compound & space group & functional & result \\
\hline
perovskite barium hafnium sulfide & - & r2SCAN meta-GGA & electric field gradient V_zz at Ba 3.96 ×10²¹ V/m²; (V_xx − V_yy)/V_zz at the Ba site 0.89; abs(C_Q) for Ba 22.6 MHz; highest Ba NQR frequency 12.7 MHz; electric field gradient V_zz at Hf 1.19 ×10²¹ V/m²; (V_xx − V_yy)/V_zz at the Hf site 0.52 \\
YIrSn2 intermetallic & Cmcm & r2SCAN meta-GGA & Bader partial charge averaged over Y sites 1.68 e; Bader partial charge averaged over Ir sites -1.65 e; Bader partial charge averaged over Sn sites -0.01 e \\
tungsten manganese boride WMnB & Pnma & r2SCAN meta-GGA & V/N 11 Å³ per atom \\
MgCu2-type BaRh2 & - & r²SCAN + spin-orbit coupling & spin contribution to the magnetization 0.11 T \\
CrRu3 intermetallic & Imm2 & r2SCAN meta-GGA & Cr 3d electron count per atom (filled states) 4.9; band center ε_3d − E_F of occupied Cr states -2.16 eV; Ru 4d electron count per atom (filled states) 7.2; band center ε_4d − E_F of occupied Ru states -3.02 eV \\
LaFe2GeSi & I4mm & r2SCAN meta-GGA & ε′(633 nm) 3.5; ε_2 at 633 nm 15 \\
C16H36Ag2N8O8 & P-1 & r²SCAN+rVV10 shifted to the HSE06 gap & refractive index at 23° from [001] at a wavelength of 589 nm 1.62; index of refraction at 12° to the b-axis for a wavelength of 589 nm 1.66; refractive index at 589 nm for light polarized at 19° to a 1.69 \\
lithium aluminum silicide LiAlSi & F-43m & r²SCAN shifted to the HSE06 gap & long-wavelength index of refraction 3.56; optical dielectric constant 12.7; refractive index at 589 nm 4.34; photon energy at which the direct absorption coefficient reaches 1 μm⁻¹ 2.29 eV; calculated absorption onset relative to the band gap 1.81 eV; photon energy at which the direct absorption coefficient reaches 10 μm⁻¹ 2.51 eV \\